Computed values

Compound & Symmetry & Case & Functional & Remark & Result \\
\hline
hydroxyl-terminated α-Al$_2$O$_3$(0001) at a bridging OH coverage of 15.3 nm⁻² & - & surface O atom (bonded to H and 2 Al, and to Hf of the adsorbate; donating 2 H bonds to O; level with the adsorbate-free surface's top heavy atom; one of 3 alike) beside intact adsorbed HfCl4, surface coverage 0.73 nm⁻² & HSE06 ΔSCF on r2SCAN+rVV10 geometries & its lab check passed, but had no case like this & binding energy E$_b$ of the oxygen 1s level with respect to the vacuum level of the surface without adsorbates (calibrated to one measured line) 536.10 eV; O 1s chemical shift referenced to the substrate's own O 1s line 1.95 eV \\
4H-carborundum & - & vacancy-mediated O diffusion on the C sublattice, path: the lowest for long-range travel within one plane, charge 0 & DFT-r2SCAN & not checked against measurements & migration barrier 3.25 eV \\
Si(CH3)3N(CH3)2(ads) on clean Ti(0001) & - & coverage 0.84 per nm², reacted: split into SiC5H14N (on Ti) and H (on Ti), 1 C-H bond opened & vdW-DF2 & the same calculation in r2SCAN+rVV10 missed its lab check; other products may be lower & E$_{ads}$ for reactive adsorption from the gas phase (negative if exothermic) -2.01 eV \\
gas-phase reaction Cr(vtms)(CO)5 → Cr(vtms)(CO)4 + CO & - & vtms: vinyltrimethylsilane & a collision-limit estimate on CCSD(T)//PBE0-D3(BJ) & not checked against measurements; the program warned about an electronic state & log10 of the upper limit to the high-pressure-limit rate constant (s⁻¹) at 200 °C 4.3; log10 of the upper limit to the high-pressure-limit rate constant (s⁻¹) at 300 °C 6.6; log10 of the upper limit to the high-pressure-limit rate constant (s⁻¹) at 400 °C 8.3 \\
amorphous Ta$_2$O$_5$ with 4.7 OH/nm² & - & bis(ethylcyclopentadienyl)ruthenium adsorbed on a full inhibitor layer of bis(dimethylamino)dimethylsilane (bound by SiMe2(NMe2)2 + H* → SiC4H12N* + C2H7N; 3.1 per nm²), less one molecule per cell,, surface cell area 1.27 nm² & r2SCAN+rVV10 & one patch of a glass that a learned potential made; the slab has a lower form & minimum H(molecule)–O(surface) distance 2.59 Å; vertical distance of the precursor's Ru above the undisturbed layer's highest heavy atom 0.5 Å; q$_{Bader}$ of the adsorbed molecule 0.00 e \\
the aqueous cleavage of the Si-O bond of Si(OH)2F-OSi(OH)3 (a cluster model of SiO2) by OH⁻ & - & 2 further explicit waters, etchant at 1 mol/L, an alternative to the lowest path found, associative path & ωB97M-V/SMD//B3LYP-D4 & this method missed its lab check & largest free energy barrier at 25 °C measured from the reactants or any preceding minimum 42.1 kJ/mol \\
gas-phase dissociation CoCp(OH2) → CoCp + H2O & - & - & PBE0-D3(BJ)//ωB97X-D3(BJ) & not checked against measurements & energy required to break the bond at T = 0 K 0.81 eV \\
exchange reaction SiHCl₃(g) + AlCl₃(g) → SiCl₄(g) + AlHCl₂(g) & - & - & ωB97X-D3(BJ) & - & Si-Cl distance (new bond, first product) 2.02 Å; BO_Mayer(Si–Cl) of the new bond in product 1 1.25; Hirshfeld charge of Si in the first product 0.34 e; r(Al–H) for the bond formed in the second product 1.56 Å; Al-H Mayer BO (bond formed, product 2) 0.96; q$_{Hirshfeld}$(Al) in product 2 0.54 e \\
a 2-atom W cluster on Ru(0001), with a full layer of H in fcc hollows & - & lowest form found, including any reaction with the surface & r2SCAN+rVV10 & it reacts with the surface, and a lower structure may well be missing & shortest W-W bond length in the cluster 2.55 Å; shortest bond length to surface H 1.75 Å; cluster net charge from Bader analysis 2.19 e; net spin magnetization of the cluster by Hirshfeld partitioning 0.0 Bohr magnetons; adhesion energy of the cluster to the support, without cluster relaxation energy (positive = attractive) 9.48 eV \\
Co at the Σ5 (210)[001] symmetric tilt grain boundary in bcc Nb & - & one solute atom per 0.98 nm² & DFT-r2SCAN & not checked against measurements; the two sides sheared, so it depends on the coverage & solute energy at the fracture surface, left in place after cleavage, relative to substitutional solution in bulk Nb (negative = segregates) 0.01 eV \\
Ge_2Si≡Ge• defect near the interface of SiO$_2$ on unstrained Si$_{0.25}$Ge$_{0.75}$(001) & - & 0.5 Å into the Si0.25Ge0.75 from interface 2, total charge 0, reaction: Ge• + H2 → Ge-H + H & HISS + transition-state theory with a kT/h prefactor & one path at one site in one model; the released atom ends up bonded, not free; the same calculation in HSE06 missed its lab check & log10 of the ZPE-corrected reverse rate constant in s⁻¹ at 125 °C -1.8; log10 of the ZPE-corrected reverse rate constant in s⁻¹ at 400 °C 4.5 \\
OH overlayer on NiAl(110) with both Al and Ni exposed & - & supercell area of 0.94 nm² & rev-vdW-DF2 & the surface itself rearranges; lies above a mixture of thinner and denser layers in rev-vdW-DF2 & work function for an areal density of 10.7 adsorbates per nm² 2.64 eV; adsorbate Bader charge, averaged over the adlayer, at 10.7 adsorbates/nm² -0.86 e \\
body-centered cubic molybdenum & - & $\mathrm{Si_{Mo}}$–$\mathrm{V_{Mo}}$, ground-state configuration along the migration path & DFT-PBEsol & a rival form or path lies close; this method missed its lab check & P$_{min}$, lowest principal value of the elastic dipole tensor P$_{ij}$ (P > 0 for expansion) -15.8 eV; intermediate eigenvalue of the elastic dipole tensor (positive for lattice expansion) -15.8 eV; largest eigenvalue of the defect force-dipole tensor (positive when the defect expands the lattice) -15.5 eV \\
ordered inverse spinel dizinc stannate & P4$_1$22 & point defect $\mathrm{Pb_{Zn}}$, 4c Wyckoff site, 4 O neighbors, mean distance 1.99 Å & DFT-HSE06 & spin-orbit coupling matters here, and is left out; the host's gap may be too narrow & E(+2/+1) - E$_{VBM}$ 1.59 eV; E$_{CBM}$ - E(+2/+1) 1.74 eV; E(+1/0) - E$_{VBM}$ 1.91 eV; E$_{CBM}$ - E(+1/0) 1.42 eV \\
β-trisilicon tetranitride & P6$_3$/m & point defect $\mathrm{H_{i}}$, spin magnetic moments of 1 and 0 μB in charge states 0 and -1, respectively, metastable in charge state -1 & DD-r2SCAN & one charge is never the lowest (negative U); one vibration describes it poorly; such values missed their lab check & Huang–Rhys factor on the q = 0 potential energy surface, starting from the q = -1 structure 39; effective vibrational energy ħΩ of the charge 0 state along the 0/-1 configuration coordinate 55 meV; Huang–Rhys factor on the q = -1 potential energy surface, starting from the q = 0 structure 16; effective vibrational energy ħΩ of the charge -1 state along the 0/-1 configuration coordinate 97 meV; PL band width W(0 K) for electron capture by the 0 state 0.45 eV; FWHM at 0 K of the luminescence from hole capture by a centre of charge -1 0.65 eV \\
indium(III) nitride & P6$_3$mc & substitutional Te solute on the N site at the (0001) growth fault (I1), q = +1 & DFT-r2SCAN & not checked against measurements & dopant segregation energy at the site closest to the fault plane, taken from the side of the polar fault with the lower dopant energy, negative values meaning segregation is favored -0.032 eV; dopant segregation energy at the most favorable site near the fault, taken from the side of the polar fault with the lower dopant energy, negative values meaning segregation is favored -0.062 eV \\